Calculated properties

GaN (P63mc) with Sn on 6.25% of the N sites (2.7×10²¹ cm⁻³), periodic array of neutral dopants, at the undoped r2SCAN lattice, no spin-orbit coupling by HSE06 on r2SCAN geometries (remark: not checked against measurements) → calculated mean energy of the lowest minority-spin impurity band in the gap (above the valence band edge) 1.40 eV, calculated bottom of the lowest minority-spin impurity band in the gap (above the valence band edge) 1.08 eV, calculated top of the lowest minority-spin impurity band in the gap (above the valence band edge) 1.47 eV, filling of the lowest minority-spin impurity band in the gap 100 %, share on Sn of the lowest minority-spin impurity band in the gap 36 %, share on Sn's neighbors of the lowest minority-spin impurity band in the gap 31 %